Simulation summary

| formula | case | functional | remark | result |
|---|---|---|---|---|
| pristine Rh(111) | F atom (bonded to Ta, and to Rh of the surface; one of 2 alike) of intact adsorbed TaF5, at a coverage of 1.01/nm² | RPBE ΔSCF on r2SCAN+rVV10 geometries | its lab check passed, but had no case like this | F 1s BE (vs. EF, one-point calibration to experiment) 684.01 eV |
| surface reaction SiF₂CH₃_ads → CH₃_ads + SiF₂_ads over Ir(111) | - | optB88-vdW//rev-vdW-DF2 | not checked against measurements | reaction energy at infinite separation of the adsorbed species -0.21 eV |
| bare cubic TaN(100), distorted | O atom (bonded to Ta of the surface) of reacted O3 (split into 3 × O (on Ta)), coverage 0.65 per nm² | r2SCAN ΔSCF on r2SCAN+rVV10 geometries | its lab check passed, but had no case like this; the thin slab distorts; the surface is metastable, as it has a lower form; the slab is probably too thin, so it may be 0.4 eV off; other products may be lower | O 1s BE (vs. EF, one-point calibration to experiment) 529.92 eV |
| the gas-phase dissociative electron attachment e⁻ + NbF2Cl3 → NbFCl3 + F⁻ | - | ωB97M-V//ωB97X-D3(BJ) | not checked against measurements | thermochemical reaction threshold ΔE(0 K) 1.31 eV |